At the GGA-PBE level, wurtzite MgTe in P6_3mc (+3% biaxial strain in the (10-10) plane) (remark: without LO-TO splitting) shows an ω_max(Γ) of 247 cm-1.
According to GGA-PBEsol, cubic LaAlO3 (remark: without LO-TO splitting) has an ω_max(Γ) of 677 cm-1.
At the r2SCAN+D3(BJ)-ATM level, SbI3Cl8 in P-1 (remark: without LO-TO splitting) shows an ω_max(Γ) of 356 cm-1.
According to PET-OMat-S (machine-learned potential), Ga4Al2P3As3 in Pm (remark: without LO-TO splitting) has an ω_max(Γ) of 405 cm-1.